Compound & Space group & System & Method & Energy of formation [eV per atom] \\
\hline
ReCu48Sn15 & Fmm2 & ISPIN = 1 & r2SCAN meta-GGA & 0.07 \\
TaCu & P4/nmm & - & r2SCAN meta-GGA & 0.08 \\